r2SCAN molecular dynamics run on bare TiN(100), one impact of a neutral 25 eV Kr atom, incident along the normal, aimed at a point 0.1 Å from the highest Ti atom, on a line that passes 0.10 Å from Ti 0.2 Å below the top and 0.10 Å from N 2.2 Å below the top, slab at 0 K (remark: not checked against measurements; one trajectory, not a mean) finished: number of broken bonds remaining in the slab = 0.00